Calculated properties

According to r2SCAN, Zr$_{3}$Cd (space group P4/mmm) has an enthalpy of formation of -0.09 eV per atom.

At the r2SCAN+rVV10 level, Hf2GeSiTe2 (space group P-4m2) shows an enthalpy of formation of -0.79 eV per atom.

At the r2SCAN level, LaRh$_{2}$Si$_{2}$N (space group I4/mmm) shows an enthalpy of formation of -1.26 eV per atom.

According to PBEsol, LiCuP (space group P4/nmm) has an enthalpy of formation of -0.43 eV per atom.

According to r2SCAN+rVV10, tetragonal zirconium oxysulfide (space group P4/nmm) has an enthalpy of formation of -2.84 eV per atom.

According to r2SCAN+rVV10, Ag$_{2}$Mo$_{2}$O$_{7}$ (silver dimolybdate) (space group P2$_{1}$) has an enthalpy of formation of -1.58 eV per atom.

At the r2SCAN level, BiSbF$_{6}$ (space group Pm) shows an enthalpy of formation of -2.52 eV per atom.

At the PBE level, Ba$_{2}$AuBi$_{2}$ (space group Imm2) shows an enthalpy of formation of -0.78 eV per atom.